DFT results

[DFT (r2SCAN)] Hf5Zr5Ga6 (Amm2): shear modulus G = 76 GPa, E-modulus = 188 GPa
[DFT (r2SCAN)] Hf₃Te (I-4): shear modulus G = 44 GPa, E-modulus = 118 GPa
[DFT (r2SCAN)] PdBe₃₅Se₃₆ (Cm): shear modulus G = 39 GPa, E-modulus = 95 GPa
[DFT (r2SCAN)] LaCu2Ge2 (I4/mmm): shear modulus G = 57 GPa, E-modulus = 143 GPa
[DFT-PBEsol] Ti₇Ni₁₆SbO₃₂ (P-43m): shear modulus G = 52 GPa, E-modulus = 142 GPa
[DFT (r2SCAN)] MAX-phase GaMn₂C: shear modulus G = 97 GPa, E-modulus = 243 GPa
[DFT (r2SCAN)] InMg₂AsN₄ (Pmn2₁): shear modulus G = 74 GPa, E-modulus = 190 GPa
[DFT (r2SCAN)] TiMg₄N₄ (P-1): shear modulus G = 76 GPa, E-modulus = 190 GPa
[DFT (r2SCAN)] Ti₄ZrN (C2/c): shear modulus G = 67 GPa, E-modulus = 173 GPa
[DFT (r2SCAN)] In₂Ag₂Sr (Pnma): shear modulus G = 17 GPa, E-modulus = 47 GPa
[DFT-PBEsol] Zr₄InN₃ (P6₃/mmc): shear modulus G = 113 GPa, E-modulus = 281 GPa
[DFT (r2SCAN)] GaCo₂Ge (Fm-3m): shear modulus G = 57 GPa, E-modulus = 154 GPa
[DFT-PBEsol] InRuSc₂ (P4/mmm): shear modulus G = 54 GPa, E-modulus = 138 GPa
[r2SCAN+rVV10] Cs2W(O2)4 (P21/c): shear modulus G = 10 GPa, E-modulus = 26 GPa
[DFT-PBEsol] GeRu₃O₈ (Immm): shear modulus G = 108 GPa, E-modulus = 286 GPa
[r2SCAN+rVV10] Sn₁₅HfTe₁₆ (R-3m): shear modulus G = 18 GPa, E-modulus = 49 GPa
[r2SCAN+rVV10] ordered Hg₀.₅Zn₀.₅Se (P-4m2): shear modulus G = 19 GPa, E-modulus = 51 GPa
[DFT (r2SCAN)] RuSn₁₁Ba₄O₁₆ (P1): shear modulus G = 18 GPa, E-modulus = 46 GPa
[DFT (r2SCAN)] Ta₂Ge (Pnma): shear modulus G = 108 GPa, E-modulus = 277 GPa
[r2SCAN+rVV10] Zr(SO4)2 (Pnma): shear modulus G = 40 GPa, E-modulus = 105 GPa
[DFT (r2SCAN)] PtAsS (Pca2₁): shear modulus G = 37 GPa, E-modulus = 101 GPa
[DFT (r2SCAN)] Fe₈VZr₃ (R3m): shear modulus G = 78 GPa, E-modulus = 198 GPa
[DFT (r2SCAN)] eta-Cr₃Nb₃C: shear modulus G = 133 GPa, E-modulus = 340 GPa
[r2SCAN+rVV10] (H3O)4HfWF12 (C2/m): shear modulus G = 9 GPa, E-modulus = 21 GPa